Calculated properties

PBEsol gives Ga2InScO6 (P-3m1, No. 164) (under biaxial strain of +2% in the (0001) plane) a strain normal to the (0001) plane of -2.019 %.
PBEsol gives InSbNi2O6 (R3, No. 146) (under biaxial strain of -2% in the (0001) plane) a strain normal to the (0001) plane of 2.337 %.
rev-vdW-DF2 predicts that ordered MoS0.25Te1.75 (P3m1, No. 156) (under biaxial strain of +1.2% in the (0001) plane) has a strain normal to the (0001) plane of -0.596 %.
PBE predicts that AlIn2P2As (P3m1, No. 156) (under biaxial strain of -3% in the (0001) plane) has a strain normal to the (0001) plane of 1.679 %.
PBEsol gives WP (P-6m2) (-3% biaxial strain in the (0001) plane) a strain normal to the (0001) plane of 2.220 %.
r2SCAN gives SrFe2HfO6 (R3) (+1% biaxial strain in the (0001) plane) a strain normal to the (0001) plane of -0.843 %.
PBE predicts that In5GaAlN7 (R3m) (+1.2% biaxial strain in the (0001) plane) has a strain normal to the (0001) plane of -0.650 %.
PBEsol predicts that Mo3WTa3 (R3m, No. 160) (under biaxial strain of -0.75% in the (0001) plane) has a strain normal to the (0001) plane of 0.846 %.
r2SCAN+rVV10 predicts that Ga3B3N5As (P3m1, No. 156) (under biaxial strain of -0.75% in the (0001) plane) has a strain normal to the (0001) plane of 0.132 %.
PBEsol gives ordered Ga0.5Al0.5N (P3m1, No. 156) (under biaxial strain of +1% in the (0001) plane) a strain normal to the (0001) plane of -0.514 %.
PBEsol gives Ga2In2P3As (R3m, No. 160) (under biaxial strain of -1.5% in the (0001) plane) a strain normal to the (0001) plane of 0.836 %.
PBEsol predicts that Si6CGe5 (P3m1, No. 156) (under biaxial strain of -1.5% in the (0001) plane) has a strain normal to the (0001) plane of 0.653 %.
PBEsol predicts that Ga3Al3P5As (P3m1) (-0.5% biaxial strain in the (0001) plane) has a strain normal to the (0001) plane of 0.226 %.
PBEsol gives Li4Fe3NiO8 (R-3m) (-3.6% biaxial strain in the (0001) plane) a strain normal to the (0001) plane of 2.620 %.
PBE predicts that Cr3C2N (P-62m) (-0.8% biaxial strain in the (0001) plane) (remark: doubtful) has a strain normal to the (0001) plane of 0.324 %.
rev-vdW-DF2 gives Si3H (P-3m1, No. 164) (under biaxial strain of +1% in the (0001) plane) a strain normal to the (0001) plane of -0.592 %.
r2SCAN+D3(BJ) gives MoWSe2Te2 (P-6m2, No. 187) (under biaxial strain of +0.75% in the (0001) plane) a strain normal to the (0001) plane of -0.339 %.
PBEsol gives MoHfN2 (P-6m2, No. 187) (under biaxial strain of +2% in the (0001) plane) a strain normal to the (0001) plane of -1.629 %.
rev-vdW-DF2 gives NbCoSe4 (P-6m2, No. 187) (under biaxial strain of -1% in the (0001) plane) a strain normal to the (0001) plane of 0.751 %.
PBEsol predicts that hexagonal CdTe (P63mc, No. 186) (under biaxial strain of -0.8% in the (0001) plane) has a strain normal to the (0001) plane of 0.629 %.
PBEsol gives beta-Sn3N4 (under biaxial strain of +1% in the (0001) plane) a strain normal to the (0001) plane of -0.523 %.
PBE predicts that Ni2Co2RuSi10 (R-3m, No. 166) (under biaxial strain of -2% in the (0001) plane) has a strain normal to the (0001) plane of 1.279 %.
PBE+D3(BJ) predicts that MoSSe (P3m1) (-1.5% biaxial strain in the (0001) plane) has a strain normal to the (0001) plane of 0.575 %.
PBE predicts that CdZnTe2 (R3m) (+2% biaxial strain in the (0001) plane) has a strain normal to the (0001) plane of -1.272 %.
PBE gives Si2CGe (R3m, No. 160) (under biaxial strain of +1.5% in the (0001) plane) a strain normal to the (0001) plane of -0.517 %.
PBEsol predicts that Ga6AsN5 (P31m, No. 157) (under biaxial strain of +1.2% in the (0001) plane) has a strain normal to the (0001) plane of -0.585 %.
PBEsol gives Zn5NiO6 (P3m1, No. 156) (under biaxial strain of +1% in the (0001) plane) a strain normal to the (0001) plane of -1.234 %.
PBE+D3(BJ) predicts that ordered AlSe0.75S0.25 (P3m1, No. 156) (under biaxial strain of -1.5% in the (0001) plane) has a strain normal to the (0001) plane of 0.788 %.
PBEsol predicts that colquiriite AlCaLiF6 (under biaxial strain of +1.5% in the (0001) plane) has a strain normal to the (0001) plane of -1.471 %.
PBEsol predicts that ordered ZnS0.5Se0.5 (P3m1, No. 156) (under biaxial strain of +1.5% in the (0001) plane) has a strain normal to the (0001) plane of -0.940 %.
PBE+D3(BJ) gives Mo2W2S3Se5 (P3m1, No. 156) (under biaxial strain of +1.6% in the (0001) plane) a strain normal to the (0001) plane of -0.587 %.
PBEsol predicts that A7 Sb (under biaxial strain of +1% in the (0001) plane) has a strain normal to the (0001) plane of -1.065 %.